When SrInClBr2 (P21/m) (-2.4% biaxial strain in the (001) plane) is calculated with DFT (r2SCAN) (remark: without LO-TO splitting), the highest zone-center phonon frequency is 195 cm⁻¹.

When SnGe3 (R-3m) is calculated with GFN1-xTB (tight binding) (remark: without LO-TO splitting), the highest zone-center phonon frequency is 247 cm⁻¹.